DFT results

Crystal; Case; Functional; Average in-plane Young's modulus of the sheet [N/m]
CuSnO2; sheet; MACE-MPA-0 (machine-learned potential); 46.63
ZrSe2; sheet; SevenNet-l3i5 (machine-learned potential); 50.17
ordered Sn0.5Ge0.5Se; sheet; PET-OMAD-S (machine-learned potential); 32.86
MoS2; sheet; revPBE; 120.3
WO2; sheet; PBE; 238.1
Mo3Se2S4; sheet; PBE; 116.4
InTe; sheet; PBE; 39.83
SnSc2Se2Te2; sheet; rVV10; 89.71
ordered In0.5Ga0.5Te; sheet; PBEsol; 49.63
ordered CdS0.5Se0.5; sheet; PBE; 57.58
Bi2Te3; sheet; SevenNet-l3i5 (machine-learned potential); 33.34
GeSb2Te4; sheet; r2SCAN; 92.76